Simulation summary

compound; space group; theory; E_f [eV per atom]
Fe2Ga2Ge3; C222; r²SCAN; -0.01